Computed values

Q: What does GFN1-xTB (tight binding) give for Co3PdSi4 (space group R3) (+0.5% [0001] uniaxial strain)?
A: The total energy per atom referenced to zero strain is 0.133 meV/atom and the applied uniaxial stress (σ > 0 for tension) is 0.611 GPa.

Q: What does DFT (PBE) give for Co4B3 (space group C2/c) (+1% [001] uniaxial strain)?
A: The maximum distance from Co to its first-shell neighbors is 2.233 Å and the mean transverse normal strain is -0.291 %.

Q: What does DFT (PBE) give for Nb2CN (space group Fd-3m)?
A: The E_form is -0.84 eV atom⁻¹.

Task: estimate the DFT (PBEsol) result for K3TaNb2O9 (space group Cm) (+2% biaxial strain in the (100) plane, other dimensions held).
Answer: calculated VBM–CBM gap 2.17 eV